Within r²SCAN, ZrW₁₄Mo (Cmmm, no. 65) is found to have a reflectance at 450 nm of 54 %, a reflectance at 550 nm of 56 %, a reflectance at 633 nm of 58 % and a reflectance at 650 nm of 59 %.
Within r²SCAN, Y3In3Al2 (Cmcm) is found to have a reflectance at 450 nm of 48 %, a reflectance at 550 nm of 51 %, a reflectance at 633 nm of 52 % and a reflectance at 650 nm of 52 %.